{"formula": "SrFeN2", "case": "(110) slab, ~9 Å thick, indexed on the ordered crystal's axes, outermost N replaced by As", "xc": "GGA-PBEsol", "mean distance to the nearest neighbour [Å]": 1.995, "height between the outermost atoms [Å]": 9.597, "distance from a replaced site to the nearest atom of the rest of the film [Å]": 2.177}
{"formula": "CsBeBr3", "sg": "Cmc2_1, orthorhombic", "case": "Se_{Br} center (next to 2 Be), substituted fraction x = 1/18", "xc": "r²SCAN", "net spin moment of the cell [μB]": 1, "largest spin moment on one atom [μB]": 0.493}
{"formula": "YPdZnGe2", "sg": "I-4m2, tetragonal", "case": "Cu_{Pd} center, substituted fraction x = 1/5", "xc": "PET-MAD-S 1.6 (machine-learned potential)", "substitution energy [eV]": 0.94}
{"formula": "Te2Se", "sg": "R3m, rhombohedral", "case": "two-dimensional (2D) nanosheet, 4L", "xc": "r2SCAN+D3(BJ)", "cleavage energy [J/m²]": 0.43}
{"formula": "CaMgAu2", "sg": "P4/mmm", "case": "(110) surface, 12.1 Å film", "xc": "rVV10", "remark": "doubtful", "density of states within about 0.2 eV of the Fermi level [states/eV per atom]": 0.516}
{"formula": "ordered Hg0.4Zn0.6S0.6Se0.4", "sg": "R3m, rhombohedral", "case": "Br_{Se} center (site 1 of 2), substituted fraction x = 1/8", "xc": "r2SCAN+SOC", "remark": "doubtful: it includes the strain energy of another functional's geometry", "substitution energy [eV]": 0.47}
{"formula": "K4BeAs2", "sg": "R-3m", "case": "neutral Be-on-As antisite, 49-atom cell", "xc": "r²SCAN", "calculated widest gap near the Fermi level [eV]": 0.715, "calculated gap between filled and empty levels [eV]": 0.715}
{"formula": "Pt4Cu3Sn", "sg": "I4/mmm", "case": "(100) surface, 8.0 Å film", "xc": "GGA-PBEsol", "work function [eV]": 5.03}
{"formula": "ordered Sn0.5Ge0.5S0.5Se0.5", "sg": "P2_1/m, monoclinic", "case": "two-dimensional (2D) nanosheet, number of layers: 1", "xc": "rev-vdW-DF2", "calculated band gap [eV]": 1.01}
{"formula": "Ti3Ni4Si4", "sg": "C2/m, monoclinic", "case": "Zr_{Ti} center (6-fold site), substituted fraction x = 1/9", "xc": "HSE", "calculated gap between filled and empty levels [eV]": 0.000}
{"formula": "Sc3Co2RhPt6", "sg": "C2/m, monoclinic", "xc": "GGA-PBEsol", "density [g/cm³]": 14.33, "mean distance to the nearest neighbour [Å]": 2.714, "lattice constant a [Å]": 9.518, "lattice constant b [Å]": 5.514, "lattice constant c [Å]": 6.740, "β of the conventional cell [°]": 90.35}
{"formula": "ordered In1.5Ga0.5AlN2P", "sg": "C2, monoclinic", "xc": "GGA-PBEsol", "remark": "doubtful: it relaxed to a cell whose proportions differ from the given one's by over 8%", "density of states within about 0.4 eV of the Fermi level [states/eV per atom]": 0.083, "energy of mixing from Ga2AlN2P and In2AlN2P in the Imm2 structure [meV/atom]": 10.71}
{"formula": "ordered In0.4Al0.6P", "sg": "C2, monoclinic", "case": "Ge_{In} center, substituted fraction x = 1/6", "xc": "r²SCAN", "substitution energy [eV]": 1.70}
{"formula": "Ca2Bi2Se5", "sg": "P-3m1, trigonal", "case": "Mg_{Ca} center, substituted fraction x = 1/8", "xc": "HSE06+D3(BJ)", "substitution energy [eV]": 1.84}
{"formula": "Sr2Bi2O2Se3", "sg": "C2/m, monoclinic", "case": "As_{Se} center (10-fold site), substituted fraction x = 1/9", "xc": "GGA-PBEsol", "substitution energy [eV]": 1.92}
{"formula": "Mg4ScZn5", "sg": "P4/mmm, tetragonal", "case": "(110) face, 9.2 Å thick", "xc": "HSE", "remark": "doubtful: the cells may differ in a second way, such as a distortion that only some of them made, so their differences needn't come from the stated change", "work function [eV]": 3.76}
{"formula": "MgCuP", "sg": "F-43m, cubic", "xc": "HSE", "calculated smallest direct gap [eV]": 1.753}
{"formula": "AgSn2TeSe3", "sg": "R-3m, rhombohedral", "case": "neutral Sn_{Se} center, 28-atom supercell", "xc": "optPBE-vdW", "density of states within about 0.4 eV of the Fermi level [states/eV per atom]": 0.347}
{"formula": "W3Mo2GeSi9", "sg": "Fmm2", "xc": "HSE12s", "density of states within about 0.4 eV of the Fermi level [states/eV per atom]": 0.069}
{"formula": "InSnAu4Sb2Bi4", "sg": "Pm, monoclinic", "xc": "HSEsol", "remark": "doubtful: this method may have relaxed the cell to another structure than the given one", "density of states within about 0.4 eV of the Fermi level [states/eV per atom]": 0.334}
{"formula": "Ta2Zn3Al3", "sg": "Pmmm", "case": "neutral Al-on-Ta antisite, 32-atom cell, from the pure elements", "xc": "r²SCAN", "formation energy [eV]": 1.61}
{"formula": "Co3Sn4", "sg": "R-3m, rhombohedral", "case": "(0001) face, 8.8 Å thick", "xc": "GGA-PBEsol", "surface energy [J/m²]": 0.80}
{"formula": "ordered Ba0.5Sr0.5Zn", "sg": "R3m, rhombohedral", "case": "neutral V_{Ba} center, 28-atom supercell", "xc": "r²SCAN", "density of states within about 0.4 eV of the Fermi level [states/eV per atom]": 0.880}
{"formula": "FeB-type hafnium monosilicide", "xc": "MS-PBEl", "density of states within about 0.4 eV of the Fermi level [states/eV per atom]": 0.263}